First-principles data

| Formula | Symmetry | System | Method | Remark | Result |
|---|---|---|---|---|---|
| Sn2HfRuO6 | C2/m | - | TPSS | doubtful: it includes the strain energy of another functional's geometry | formation energy -1.76 eV per atom |
| CsO3Cl | No. 160 | +0.75% (11-20) biaxial strain | PBE | - | strain normal to the (11-20) plane -0.528 % |
| rhombohedral Sb | R-3m | - | PBEsol | doubtful | density of states within about 0.4 eV of the Fermi level 0.164 states/eV per atom |
| WPBr | P-6m2 | - | r2SCAN | - | density of states within about 0.2 eV of the Fermi level 0.910 states/eV per atom |